First-principles data

O/Rh(111) after exposure to 4.6 L of O2 at 450 K by kinetic Monte Carlo on BEEF-vdW (VASP, hop ceiling: 5) → atomic oxygen coverage Θ 0.34 ML
Cu Σ11(113) GB + V_Cu (tight site, 2× cell) by HSE06 (our DFT code, on a learned potential's structure, mesh ang: 24) → mean segregation energy ΔE_seg per point defect -0.0845 eV, boundary energy γ 1.092 J m-2
Mo Σ7(123) GB + S_i (site 1) by r2SCAN (CP2K, on a learned potential's structure, f shell: True, mesh ang: 28, transmission mesh ang: 130) → specific grain boundary resistance 0.966 fΩ m²
insertion SiCl2 + H3Si–GeH3 → H3Si–SiCl2–GeH3 by CCSD(T) (PySCF, basis: cc-pV(T+d)Z, threshold: 3e-05) → insertion barrier ΔE‡ 83.72 kJ mol⁻¹
As impurity occupying Si site 6 in layer 1 of an amorphous Ti0.50Si0.50 contact to Si (4 Ti and 3 Si neighbors, wide sample 4) by r2SCAN → volume increase due to the dopant 2.62 Å3, remaining energy difference once the dopant is removed 0.016 eV, absolute residual volume change after dopant removal 0.88 Å3
the insertion of BF into H3Si-SnH3 by ωB97M-V (PySCF) → insertion barrier ΔE‡ 99.43 kJ mol⁻¹
wide sample 3 of the a-Ti0.50(Si,Ge)0.50/Si0.5Ge0.5 contact stack with S in place of Ge in the film (site 3, coordination shell of 4 Ti and 3 Si) by r2SCAN (our DFT code, unrelaxed) → E_seg relative to the bulk -1.49 eV, change in electron Schottky barrier height -0.02 eV
Si hopping along Si⁰-Si³⁺-O at a Si(001)/SiO2 interface, model A (entry 14: Si-Si 2.34 Å, Si-O-Si 138°) by HSE06 → defect formation energy E_form, taking the atom in crystalline silicon as the reference 4.05 eV